At the PET-OMAD-S (machine-learned potential) level, hexagonal MgHgSe2 in P6_3mc, No. 186 shows a formation energy from the elements of -0.7 eV atom⁻¹.

According to GW (G0W0 from PBE), AlGaAs2 in P3m1 (2 + 2 superlattice) has a calculated band-gap energy of 1.7 eV.

According to RPBE, a two-dimensional structure of WS2 (bilayer, 0° twist, S atop S) has a VBM depth below vacuum of 5.4 eV.

At the DFT (PBE) level, trigonal PtPdCs4C4 in P-3m1, No. 164 (superlattice with a 1 + 1 repeat) shows a formation energy from the elements of -0.1 eV atom⁻¹.

At the PBE+D3(BJ) level, cubic perovskite AlLaO3 (remark: doubtful: it includes the strain energy of another functional's geometry) shows a formation energy from the elements of -3.4 eV atom⁻¹. When AlLaO3 (perovskite, R-3c) is measured, the formation enthalpy is -1801.6 kJ/mol (298 K).

According to DFT (PBE), tetragonal ZnMgAuNi in P4/mmm, No. 123 (superlattice with a 2 + 2 repeat) has a formation energy from the elements of -0.3 eV atom⁻¹.

At the DFT (PBEsol) level, monoclinic Th2P2SeS in P2_1/m, No. 11 (superlattice with a 2 + 2 repeat) shows a cell volume per atom of 22 Å^3/atom.

According to DFT (r2SCAN), monoclinic Mo2NbTaS8 in Pm, No. 6 (superlattice with a 2 + 2 repeat) (remark: doubtful: it includes the strain energy of another functional's geometry) has a formation energy from the elements of -1.1 eV atom⁻¹.